Computed values

(021) Cr2GeN surface [Cmcm]
functional: DFT (r2SCAN)
surface energy γ: 1.14 J/m^2

Li4Be3O5 [Imm2], (010) surface
functional: DFT (r2SCAN)
surface energy γ: 1.12 J/m^2

(112) HfCuSi surface [Pnma]
functional: DFT (r2SCAN)
surface energy γ: 2.01 J/m^2

Tc2OBr2Cl4 [C2/m], (20-3) surface
functional: r2SCAN+rVV10
surface energy γ: 0.17 J/m^2

BaSr3Ag4Bi4 [C2/m], (30-1) surface
functional: r2SCAN+rVV10
surface energy γ: 0.72 J/m^2

YCoGe2 [Cmcm], (131) surface, no spin
functional: DFT (r2SCAN)
surface energy γ: 1.22 J/m^2

(10-11) Nb15Al3Sn2 surface [R32]
functional: DFT (r2SCAN)
surface energy γ: 2.12 J/m^2

GaSe [P-6m2], (10-17) surface
functional: r2SCAN+rVV10
remark: perhaps lowered by a distortion
surface energy γ: 0.72 J/m^2

TaW4C5 [Amm2], (001) surface
functional: DFT (r2SCAN)
surface energy γ: 3.59 J/m^2

As2Te3 [P63], (10-10) surface
functional: r2SCAN+D4
surface energy γ: 0.27 J/m^2

(210) Ba2CaTeO6 surface [Fm-3m]
functional: r2SCAN+rVV10
surface energy γ: 1.47 J/m^2

ZrNb2N2 [P63/mmc], (10-12) surface
functional: DFT (r2SCAN)
surface energy γ: 2.29 J/m^2

ZrTiVMn3 [P63mc], (10-10) surface, no spin
functional: DFT (PBEsol)
surface energy γ: 2.83 J/m^2

ThSe2 [Pnma], (100) surface
functional: r2SCAN+rVV10
surface energy γ: 0.75 J/m^2

(101) Sn2Ge surface [C2/m]
functional: DFT (r2SCAN)
surface energy γ: 0.89 J/m^2

(111) LiZnCo4Mo2N8 surface [P-42m]
functional: DFT (r2SCAN)
surface energy γ: 1.42 J/m^2

(010) Ag3CuTeS surface [P21/m]
functional: r2SCAN+rVV10
surface energy γ: 0.40 J/m^2

(122) InSn2As surface [Pmmn]
functional: r2SCAN+rVV10
surface energy γ: 0.71 J/m^2

FeRh3Al4 [Im-3m], (110) surface
functional: DFT (r2SCAN)
surface energy γ: 2.06 J/m^2

(310) KCo3Ru4O12 surface [Im-3]
functional: DFT (r2SCAN)
surface energy γ: 1.56 J/m^2

Cs2AgBi [Cmcm], (100) surface
functional: r2SCAN+rVV10
surface energy γ: 0.23 J/m^2

(102) HgZnS2 surface [I-42d]
functional: r2SCAN+rVV10
surface energy γ: 0.51 J/m^2

(211) NaYAu2As2 surface [Pnnm]
functional: r2SCAN+rVV10
surface energy γ: 0.88 J/m^2

(001) Si4SO10 surface [C2]
functional: r2SCAN+rVV10
surface energy γ: 0.09 J/m^2